Calculated properties

1. ThMgIr4 intermetallic (F-43m): DFT-r2SCAN main component V_zz of the EFG tensor at Ir -22.5 ×10²¹ V/m², Ir-site field-gradient asymmetry parameter 0.00, modulus of the iridium nuclear quadrupole coupling e²Qq/h 444 MHz, highest nuclear quadrupole resonance frequency of iridium 222 MHz
2. ZrCo2Pt intermetallic (P4/mmm): DFT-r2SCAN main component V_zz of the EFG tensor at Pt -13.6 ×10²¹ V/m², Pt-site field-gradient asymmetry parameter 0.00
3. Zr4Ag3Au intermetallic (P4mm), gold-197 Mössbauer spectra: DFT-r2SCAN quadrupole splitting ΔE_Q of Au -1.59 mm/s, main component V_zz of the EFG tensor at Au -15.0 ×10²¹ V/m², Au-site field-gradient asymmetry parameter 0.00
4. BaAl(BO3)F2 (P-62c), Al vacancy: r²SCAN with HSE06 band edges (3+/2+) level relative to the valence band maximum 0.35 eV, (3+/2+) level's depth below the conduction band minimum 7.95 eV
5. gallium aluminum nitride (Ga2AlN3) (Imm2), N interstitial: r²SCAN with HSE06 band edges (2+/+) level relative to the valence band maximum 0.47 eV
6. calcium platinum iridium oxide (CaPtIrO6) (P-31c): r²SCAN+SOC (remark: may be wrong, to judge by measurements) magnetocrystalline anisotropy K 28.7 MJ/m³
7. CaIr2In3 intermetallic (Cmcm): DFT-r2SCAN modulus of the iridium nuclear quadrupole coupling e²Qq/h 364 MHz, highest nuclear quadrupole resonance frequency of iridium 183 MHz
8. 57R-SiC (R3m), electrons: r²SCAN+SOC S at carrier concentration 1e+18 cm⁻³ and T = 300 K -450 uV/K, S at carrier concentration 1e+19 cm⁻³ and T = 300 K -252 uV/K, S at carrier concentration 1e+20 cm⁻³ and T = 300 K -77 uV/K, S at carrier concentration 1e+21 cm⁻³ and T = 300 K -41 uV/K
9. Hf5Ru4Ir intermetallic (P4/mmm), iridium-193 Mössbauer spectra: DFT-r2SCAN quadrupole splitting ΔE_Q of Ir -1.15 mm/s, main component V_zz of the EFG tensor at Ir -7.46 ×10²¹ V/m², Ir-site field-gradient asymmetry parameter 0.00
10. Fe4CoPt3 intermetallic (I4/mmm): r²SCAN+SOC orbital moment of Fe for c-axis magnetisation 0.070 μ_B, orbital moment of Co for c-axis magnetisation 0.071 μ_B, orbital magnetic moment of iron with spins along the a axis 0.072 μ_B, orbital magnetic moment of cobalt with spins along the a axis 0.061 μ_B
11. CaSc2O4 (001) [Pnma] with a Ba3P4 (100) [Fdd2] overlayer: r²SCAN+rVV10 W_sep 0.95 J m-2, interfacial dipole shift -0.77 eV
12. Nb2Co2GaBi (I-42d): HSE06+SOC thermopower of the undoped material at 600 K assuming DOS-proportional scattering 240 uV/K, thermopower of the undoped material at 900 K assuming DOS-proportional scattering -157 uV/K
13. lanthanum tungsten oxide (La6WO12) (R-3), W interstitial: r²SCAN with HSE06 band edges (remark: further charges may be stable) (6+/5+) level relative to the valence band maximum 2.44 eV, (6+/5+) level's depth below the conduction band minimum 2.13 eV, (5+/4+) level relative to the valence band maximum 2.56 eV, (5+/4+) level's depth below the conduction band minimum 2.01 eV, (4+/3+) level relative to the valence band maximum 3.18 eV, (4+/3+) level's depth below the conduction band minimum 1.39 eV
14. La3Pt6Zn2 (Im-3m): DFT-r2SCAN main component V_zz of the EFG tensor at Pt 36.7 ×10²¹ V/m², Pt-site field-gradient asymmetry parameter 0.15
15. CaCoNi intermetallic (Imma): r²SCAN+SOC magnetocrystalline anisotropy K 0.40 MJ/m³, magnetic anisotropy energy (MAE) 0.12 meV per magnetic atom, magnetocrystalline anisotropy field μ₀H_A 2.3 T, magnetic hardness parameter κ 1.62, theoretical limit of the magnetic energy product (BH)_max 38 kJ/m³
16. NiPd2Pt intermetallic (P4mm): r²SCAN+SOC magnetic anisotropy energy (MAE) 0.87 meV per magnetic atom, magnetocrystalline anisotropy field μ₀H_A 15 T